Simulation summary

amorphous In-Ga mixed oxide with a molar In-to-Ga ratio of 1:2, O atom (bonded to 1 In and 2 Ga; to 3 Ga without the defect; 3.57 Å from the defect) at interstitial H (charge -1; as a hydroxyl; nearest metals Ga at 2.5 Å, In at 2.6 Å, Ga at 2.7 Å, In at 2.7 Å and In at 3.5 Å) by HSE06 on r2SCAN geometries (remark: such values missed their lab check; a learned potential made the glass; metals trap two of the electrons, and in HSE06 such forms are almost never as stable as charge +1; includes a lasting rearrangement of the glass) -> ¹⁷O quadrupole coupling constant (C_Q) 5.36 MHz
wurtzite GaN co-doped with Ca (8.33% of cation sites) and Ti (8.33% of cation sites), film orientation (0001), +2% biaxial strain, single quasi-random Ga40Ca4Ti4N48 supercell, mono-domain by DFT (LDA) (remark: not checked against measurements) -> C11 281 GPa, C12 114 GPa, C13 102 GPa, C33 274 GPa, C44 84 GPa